[PW91] VRu2Hf2N5 in No. 139, keeping the Hf2Ti2VN5 lattice (remark: doubtful: the cells may be in different spin or electronic states, so their differences needn't come from the stated change): near-Fermi-level density of states (DOS, window half-width ≈ 0.2 eV) = 0.563 states/eV per atom